Simulation summary

Q: What does LAK give for hexagonal ScTi₅ in P6̄2m (using the ScZr₅ cell parameters)?
A: The electronic density of states near the Fermi level (within about 0.2 eV) is 1.367 states/eV per atom.

Q: What does r2SCAN+rVV10 give for trigonal Ni₂In₃ in P3̄m1?
A: The electronic density of states near the Fermi level (within about 0.2 eV) is 0.309 states/eV per atom.

Task: estimate the DFT-r2SCAN result for tetragonal SrMgZrPt₂ in I4̄m2.
Answer: electronic density of states near the Fermi level (within about 0.2 eV) 0.727 states/eV per atom

Q: What does DFT-PBEsol give for orthorhombic PdAu₅ in Cmmm?
A: The electronic density of states near the Fermi level (within about 0.2 eV) is 0.322 states/eV per atom.

Task: estimate the HSE06+D3(BJ) result for tetragonal TaF₄ in I4/mmm (under biaxial strain of -3% in the (001) plane).
Answer: electronic density of states near the Fermi level (within about 0.2 eV) 0.216 states/eV per atom, strain energy 30.77 meV/atom and mean in-plane stress σ∥ (positive = tensile) -13.38 GPa

Q: What does LDA (VWN)+SOC give for Nb₂CSb MAX phase?
A: The electronic density of states near the Fermi level (within about 0.2 eV) is 0.548 states/eV per atom.

Task: estimate the optPBE-vdW result for tetragonal ScZrRuCo in P4mm (under biaxial strain of +2.4% in the (100) plane).
Answer: electronic density of states near the Fermi level (within about 0.2 eV) 0.473 states/eV per atom, ⟨vF⟩ 3.175 10⁵ m/s, strain energy 17.33 meV/atom and mean in-plane stress σ∥ (positive = tensile) 6.756 GPa

Q: What does r2SCAN+SOC give for orthorhombic TaPt in Cmcm?
A: The electronic density of states near the Fermi level (within about 0.2 eV) is 0.764 states/eV per atom and the ⟨vF⟩ is 3.296 10⁵ m/s.

Q: What does DFT-HSE06 give for tetragonal Ti₄WCo₃ in P4/mmm?
A: The electronic density of states near the Fermi level (within about 0.2 eV) is 0.589 states/eV per atom.

Q: What does HSE06+D3(BJ) give for Ta6Te3S in Amm2 (-2% uniaxial strain along [010])?
A: The electronic density of states near the Fermi level (within about 0.2 eV) is 0.456 states/eV per atom, the strain energy is 6.308 meV/atom and the longitudinal stress in uniaxial tension (+) or compression (−) is -5.313 GPa.

Q: What does DFT (LDA) give for Heusler HfNi₂Ga?
A: The electronic density of states near the Fermi level (within about 0.2 eV) is 0.683 states/eV per atom and the ⟨vF⟩ is 3.643 10⁵ m/s.

Task: estimate the HSEsol result for hexagonal PdCu₃ in P6₃/mmc.
Answer: electronic density of states near the Fermi level (within about 0.2 eV) 0.238 states/eV per atom